First-principles data

Task: estimate the r²SCAN+D3(BJ) result for nevskite (BiSe) (P-3m1) (+0.75% uniaxial strain along [1-100]).
Answer: mean transverse strain ε_trans -0.295 %

Task: estimate the PBEsol result for cristobalite-type germanium(IV) oxide (P41212) (-2.4% uniaxial strain parallel to [110]).
Answer: mean transverse strain ε_trans 0.503 %

Task: estimate the HSE06 result for MgPbSnTe3 (P3m1) (+1.5% uniaxial strain parallel to [0001]).
Answer: mean transverse strain ε_trans -0.469 %

Task: estimate the r²SCAN+rVV10 result for NbW3Se5Te3 (P3m1) (-3% uniaxial strain parallel to [0001]).
Answer: mean transverse strain ε_trans 0.219 %

Q: What does r²SCAN give for Ti3W3Al2C4 (P3m1) (-0.8% uniaxial strain along [0001])?
A: The mean transverse strain ε_trans is 0.206 %.

Q: What does r²SCAN give for Hg4SrAs2 (R-3m) (-0.8% uniaxial strain parallel to [11-20])?
A: The mean transverse strain ε_trans is 0.356 %.

Q: What does PBEsol give for RbSmO2 (R-3m) (-1.5% uniaxial strain along [0001])?
A: The mean transverse strain ε_trans is 0.274 %.

Q: What does PBEsol give for ordered Zr0.5Ti0.5O2 (P-421m) (+2% uniaxial strain parallel to [001])?
A: The mean transverse strain ε_trans is -0.676 %.

Q: What does r²SCAN give for wurtzite InAs (P63mc) (+1% uniaxial strain along [0001])?
A: The mean transverse strain ε_trans is -0.212 %.

Q: What does r²SCAN give for Mo6Al7 (R-3m) (-2% uniaxial strain parallel to [0001])?
A: The mean transverse strain ε_trans is 0.452 %.

Task: estimate the HSE06 result for zircon-type ytterbium orthoarsenate (-3% uniaxial strain parallel to [001]).
Answer: mean transverse strain ε_trans 1.007 %

Q: What does r²SCAN give for Al4B3P3As4 (R3m) (-0.75% uniaxial strain parallel to [0001])?
A: The mean transverse strain ε_trans is 0.174 %.